DFT (r2SCAN) predicts that Ru-99 Mossbauer data on tetragonal Hf2NbRu5B2 (hafnium niobium ruthenium boride) in P4/mbm has a mean isomer shift δ with respect to metallic ruthenium of -0.14 mm/s.
DFT (r2SCAN) gives Sc2ZrIr3 in P4/mmm a bandwidth of hyperbolic dispersion of 0.00 eV and a mean ε2 over 800–2500 nm (interband only, no Drude term) of 35.
r2SCAN+rVV10 predicts that rock salt holmium monotelluride in Fm-3m has a CIE 1976 lightness of 64, an a* coordinate in CIELAB color space of 9, a yellowness (b*) of 40 and a C* (CIELAB color) of 41.
DFT (r2SCAN) gives tetragonal LaGa2Ge (lanthanum gallium germanide) in P4/mmm a Bader volume averaged over La sites of 21.2 Å3, a Bader volume averaged over Ga sites of 21.2 Å3 and a Bader volume averaged over Ge sites of 24.1 Å3.
DFT (r2SCAN) predicts that tetragonal Sr2MgAg4Ge3 (strontium magnesium silver germanide) in P-4m2 has a DOS at the Fermi level of 0.44 per eV per atom.
DFT (r2SCAN) gives tetragonal Ti5Co4Ga intermetallic in P4/mmm a calculated bandgap energy of 0.00 eV.
r2SCAN+rVV10 predicts that tetragonal Ba2AgS2I2 in I4/mmm has an average partial charge on silver by Bader partitioning of 0.51 e, an average partial charge on barium by Bader partitioning of 1.50 e, an average partial charge on sulfur by Bader partitioning of -1.01 e and an average partial charge on iodine by Bader partitioning of -0.75 e.
DFT (r2SCAN) gives orthorhombic La2Pt2Cu intermetallic in Immm an atomic volume of 22.2 Å³/atom.
DFT (r2SCAN) gives cubic Ta6NbAl intermetallic in Pm-3 an unscreened plasma energy of the conduction electrons of 3.09 eV, a lowest plasmon energy of 20.81 eV, a −ε_1/ε_2 at 633 nm of 0.23, a total solar absorptance of an opaque surface of 34 %, a daylight transmittance of a 10 nm film of 18 % and a mean ε2 over 800–2500 nm (interband only, no Drude term) of 73.
DFT (r2SCAN) gives orthorhombic VNiPd intermetallic in Pmmm a heat of formation of -0.22 eV per atom.
r2SCAN+rVV10 predicts that monoclinic Ba2ThPuS6 (barium thorium plutonium sulfide) in P21/c has a CBM effective mass of 9.60 m_e.
r2SCAN+rVV10 gives triclinic C4H13GaN2 in P-1 a heat of formation of -0.13 eV per atom.
r2SCAN+U gives Sr6Fe5O15 in P1 a hole mass 14° off [11−1] of 6.0 m_e, a hole mass 13° off [101] of 10 m_e and a hole mass 12° off [1−1−1] of 14 m_e.
DFT (r2SCAN) gives monoclinic Li3TlIn2O6 (lithium thallium indium oxide) in C2/m a CBM effective mass of 0.37 m_e.
r2SCAN+rVV10 predicts that monoclinic Pb3GaCl7 (lead gallium chloride) in C2/m has a Bader volume averaged over Ga sites of 28.7 Å3, a Bader volume averaged over Pb sites of 23.7 Å3 and a Bader volume averaged over Cl sites of 30.7 Å3.
DFT (r2SCAN) predicts that BiAl2SbO8 in Cmmm has a shear modulus of 117 GPa, a Young's modulus of 297 GPa, a Poisson ratio (ν) of 0.27, a mass per unit volume of 6.66 g/cm3, a bulk modulus of 208 GPa and an elastic anisotropy (universal index) of 1.3.